Simulation summary

With DFT (r2SCAN), we obtain for Nb4YN5 [R-3m, No. 166] (no spin) a calculated band-gap energy of 0.00 eV.
When RbF (phase not stated) is measured, the band gap is 10.3 eV (single crystal, direct). Calculations on RbF [P63/mmc, No. 194] with hybrid DFT (HSE06) yield a calculated band-gap energy of 7.56 eV.
Calculations on ScNaSi2O6 pyroxene with hybrid DFT (HSE06) yield a calculated band-gap energy of 7.06 eV.
With DFT (r2SCAN), we obtain for OsBaK2O6 [Fm-3m, No. 225] a calculated band-gap energy of 1.29 eV.
With hybrid DFT (HSE06), we obtain for MoSCl [F-43m, No. 216] a calculated band-gap energy of 1.86 eV.
With hybrid DFT (HSE06), we obtain for KAgS [P63/mmc] a calculated band-gap energy of 1.44 eV.
With r2SCANh, we obtain for CdGaAlS4 [I-4] a calculated band-gap energy of 3.63 eV.
With hybrid DFT (HSE06), we obtain for RuB2P6 [P1] a calculated band-gap energy of 2.04 eV.
Calculations on Ba2OsH6 [P-3m1] with DFT (PBE) yield a calculated band-gap energy of 1.63 eV.
Calculations on ScAsO3 [R-3, No. 148] with hybrid DFT (HSE06) yield a calculated band-gap energy of 4.15 eV.
When Ga0.8Al0.2As (alloy, F-43m) is measured, the band gap is 1.76 eV (film, low temperature, -400 mV bias, photocurrent onset). Calculations on ordered Ga0.8Al0.2As [I-4m2, No. 119] with hybrid DFT (HSE06) yield a calculated band-gap energy of 1.59 eV.
Calculations on HgAgKS2 [I-4m2, No. 119] with hybrid DFT (HSE06) yield a calculated band-gap energy of 1.14 eV.
With G0W0 with spin-orbit coupling, we obtain for α-PdCl2 [Pnnm] a calculated band-gap energy of 2.54 eV.
Calculations on PbLu2ZnO5 [Imm2] with r2SCANh yield a calculated band-gap energy of 4.02 eV.
With hybrid DFT (HSE06), we obtain for ZrCa2Br6 [P21/m, No. 11] a calculated band-gap energy of 0.40 eV.
Calculations on Hg2Pu [P6/mmm, No. 191] with hybrid DFT (HSE06) yield a calculated band-gap energy of 0.00 eV.